{"formula": "Al7Ag2La3", "sg": "R-3m, rhombohedral", "xc": "DFT-r2SCAN", "lanthanum 5d density of states at the Fermi energy per eV per lanthanum atom": 0.75, "lanthanum 4f density of states at the Fermi energy per eV per lanthanum atom": 0.069, "silver 4d density of states at the Fermi energy per eV per silver atom": 0.041, "aluminum 3p density of states at the Fermi energy per eV per aluminum atom": 0.26}
{"formula": "ZnAgSrBa", "sg": "F-43m, cubic", "xc": "DFT-r2SCAN", "barium 5d density of states at the Fermi energy per eV per barium atom": 1.09, "strontium 4d density of states at the Fermi energy per eV per strontium atom": 1.05, "silver 4d density of states at the Fermi energy per eV per silver atom": 0.047, "zinc 3d density of states at the Fermi energy per eV per zinc atom": 0.006}
{"formula": "Ga6RuNiBa2", "sg": "R-3m, rhombohedral", "xc": "DFT-r2SCAN", "barium 5d density of states at the Fermi energy per eV per barium atom": 0.19, "nickel 3d density of states at the Fermi energy per eV per nickel atom": 0.24, "ruthenium 4d density of states at the Fermi energy per eV per ruthenium atom": 0.70, "gallium 4s density of states at the Fermi energy per eV per gallium atom": 0.014, "gallium 4p density of states at the Fermi energy per eV per gallium atom": 0.20}
{"formula": "SnPd2Y2", "sg": "Cmmm, orthorhombic", "xc": "DFT-r2SCAN", "yttrium 4d density of states at the Fermi energy per eV per yttrium atom": 0.51, "palladium 4d density of states at the Fermi energy per eV per palladium atom": 0.12, "tin 5s density of states at the Fermi energy per eV per tin atom": 0.035, "tin 5p density of states at the Fermi energy per eV per tin atom": 0.46}
{"formula": "Co13La", "sg": "Fm-3c, cubic", "xc": "DFT-r2SCAN", "lanthanum 5d density of states at the Fermi energy per eV per lanthanum atom": 0.29, "lanthanum 4f density of states at the Fermi energy per eV per lanthanum atom": 0.084, "cobalt 3d density of states at the Fermi energy per eV per cobalt atom": 0.83}
{"formula": "In2Zn", "sg": "I4/mcm, tetragonal", "xc": "DFT-r2SCAN", "zinc 3d density of states at the Fermi energy per eV per zinc atom": 0.010, "indium 5s density of states at the Fermi energy per eV per indium atom": 0.13, "indium 5p density of states at the Fermi energy per eV per indium atom": 0.33}
{"formula": "CuMg7O8", "sg": "P4/mmm", "xc": "DFT-r2SCAN", "copper 3d density of states at the Fermi energy per eV per copper atom": 0.65, "oxygen 2p density of states at the Fermi energy per eV per oxygen atom": 0.047}
{"formula": "IrY3Ba", "sg": "P21/m, monoclinic", "xc": "DFT-r2SCAN", "barium 5d density of states at the Fermi energy per eV per barium atom": 0.90, "yttrium 4d density of states at the Fermi energy per eV per yttrium atom": 0.79, "iridium 5d density of states at the Fermi energy per eV per iridium atom": 0.16}
{"formula": "AgPt4La2Sb3", "sg": "P-4m2, tetragonal", "xc": "DFT-r2SCAN", "lanthanum 5d density of states at the Fermi energy per eV per lanthanum atom": 0.56, "lanthanum 4f density of states at the Fermi energy per eV per lanthanum atom": 0.097, "platinum 5d density of states at the Fermi energy per eV per platinum atom": 0.24, "silver 4d density of states at the Fermi energy per eV per silver atom": 0.049, "antimony 5s density of states at the Fermi energy per eV per antimony atom": 0.029, "antimony 5p density of states at the Fermi energy per eV per antimony atom": 0.29}
{"formula": "AuPt2Sr5", "sg": "I4/mcm, tetragonal", "xc": "DFT-r2SCAN", "strontium 4d density of states at the Fermi energy per eV per strontium atom": 0.54, "platinum 5d density of states at the Fermi energy per eV per platinum atom": 0.12, "gold 5d density of states at the Fermi energy per eV per gold atom": 0.038}
{"formula": "Rh6Mn5Mg", "sg": "Immm, orthorhombic", "xc": "DFT-r2SCAN", "manganese 3d density of states at the Fermi energy per eV per manganese atom": 0.43, "rhodium 4d density of states at the Fermi energy per eV per rhodium atom": 0.76}
{"formula": "PtRhHfSc", "sg": "F-43m, cubic", "xc": "DFT-r2SCAN", "scandium 3d density of states at the Fermi energy per eV per scandium atom": 0.54, "hafnium 5d density of states at the Fermi energy per eV per hafnium atom": 0.76, "rhodium 4d density of states at the Fermi energy per eV per rhodium atom": 0.51, "platinum 5d density of states at the Fermi energy per eV per platinum atom": 0.33}